Calculated properties

formula; space group; system; functional; remark; ΔE_sub [eV]
tetragonal CsO2; -; Ba-for-Cs substitution, 1 of 8 replaced; r2SCAN; doubtful; -3.66
MoTiW2Te8; P1, no. 1; Al-for-Mo substitution, 1 of 4 replaced; HSE06; doubtful: it includes the strain energy of another functional's geometry; 0.76
SnNiCoZr; F-43m, no. 216; Ir-for-Co substitution, 1 of 8 replaced; HSE06; -; -1.36
Pb4SSeTe2; R-3m, no. 166; P-for-Se substitution, 1 of 4 replaced; LDA; -; 1.49
Zn7Pt4Ca3; P-1, no. 2; Al-for-Zn substitution (next to 3 Pt and 5 Zn), 1 of 14 replaced; SevenNet-0 (machine-learned potential); -; -0.65
ordered In0.6Ga0.4N; Cm, no. 8; Si-for-N substitution (site 2 of 5), 1 of 15 replaced; PET-OMat-S (machine-learned potential); -; 3.42
LaCsTe2; R-3m, no. 166; P-for-Te substitution, 1 of 14 replaced; r2SCAN; -; 2.63
NaCl-type PrO; -; La-for-Pr substitution, 1 of 16 replaced; PBEsol; -; 0.25
Y5La3S8; R-3m, no. 166; Te-for-S substitution (next to 2 La and 4 Y), 1 of 16 replaced; vdW-DF3-opt1; doubtful: it includes the strain energy of another functional's geometry; 2.10
Hf2Ti2GeSi7; C2; Al substituting for Ge, 1 in 4; HSE06; -; 0.16
InBiCu2Se4; I-42m, no. 121; Cd-for-Bi substitution, 1 of 4 replaced; MACE-MPA-0 (machine-learned potential); -; -1.10
Zr5TaN6; Pm; As substituting for N (next to 1 Ta and 5 Zr), 1 in 12; HSE06; -; 4.86
ScCs2Cl5; P4/mmm, no. 123; I-for-Cl substitution (6-fold site), 1 of 20 replaced; AM05; doubtful: it includes the strain energy of another functional's geometry; 1.46
tetragonal BaTiO3; P4mm; Sc substituting for Ba, 1 in 8; PBEsol; -; 0.64
K2PbZrTe4; P2/m; Lu substituting for Zr, 1 in 4; r2SCAN; doubtful; -0.76
monoclinic Nb6C5; C2/m, no. 12; Ta-for-Nb substitution (site 1 of 2), 1 of 18 replaced; HSE06; -; -0.08
ordered Sn0.3Ge0.4Si0.3; Imm2, no. 44; Sb-for-Sn substitution (site 2 of 3), 1 of 9 replaced; HSE06; doubtful: it includes the strain energy of another functional's geometry; 0.90
fergusonite YNbO4; C2/c; Si substituting for Nb, 1 in 4; AM05; doubtful: it includes the strain energy of another functional's geometry; 3.06
Ba2CuO3; Immm; Ti substituting for Ba, 1 in 10; r2SCAN; doubtful: two programs disagree under PBEsol; -0.99
ordered PtS1.6Se0.4; P-3m1, no. 164; Br-for-Se substitution, 1 of 6 replaced; rVV10; -; 0.26
CrTiN2; P-3m1, no. 164; In-for-Cr substitution (site 2 of 2), 1 of 12 replaced; r2SCAN; not the ground state; 2.41
Ni3ZrGe2; P63/mmc, no. 194; Hf-for-Zr substitution, 1 of 6 replaced; MACE-MPA-0 (machine-learned potential); -; 0.05
gamma-GaSe; -; Na-for-Ga substitution (site 1 of 2), 1 of 14 replaced; SevenNet-l3i5+D3(BJ) (machine-learned potential); -; 0.30
MnCr2V; I4/mmm, no. 139; Ni-for-Mn substitution, 1 of 8 replaced; MACE-MPA-0 (machine-learned potential); -; 0.54
Al4Ga2N3As3; P3m1, no. 156; Hg-for-Al substitution (next to 4 As), 1 of 12 replaced; LDA; doubtful: it includes the strain energy of another functional's geometry; 1.46
Y8CTe3S3; R-3m, no. 166; P-for-S substitution, 1 of 6 replaced; PBEsol; -; 0.79
GaInNb4B2; P-6m2, no. 187; Ge-for-In substitution, 1 of 4 replaced; optB88-vdW; doubtful: it includes the strain energy of another functional's geometry; -0.23
Zn2Si2PAs3; C2; S substituting for P, 1 in 4; PBEsol; -; 0.58
Al4GaAg3Ba2; C222, no. 21; Sr-for-Ba substitution, 1 of 6 replaced; PBEsol; -; -0.13
V2WMoSi8; P2/m; Hf substituting for V (site 2 of 2), 1 in 4; HSE06; doubtful: it includes the strain energy of another functional's geometry; 1.04
InTi2N MAX phase; -; Fe-for-Ti substitution, 1 of 16 replaced; BEEF-vdW; doubtful: it includes the strain energy of another functional's geometry; 2.33
Mo2Sb3; C2/m; Sn substituting for Sb (site 3 of 3), 1 in 18; PBEsol; -; 0.02